First-principles data

KAuBr6 in P-1, no. 2, substitutional Cs impurity at the K site (Cs_{K}), 1 in 4; r²SCAN+SOC (remark: doubtful: it includes the strain energy of another functional's geometry); substitution energy -0.26 eV